According to PET-MAD-S 1.6 (machine-learned potential), ordered ReSTe0.5Se0.5 [#44] (1 + 1 superlattice) has a B0 of 84 GPa.

According to MACE-MPA-0 (machine-learned potential), ordered NiPdGe0.5Si0.5 [#123] (2 + 2 superlattice) has a B0 of 141 GPa.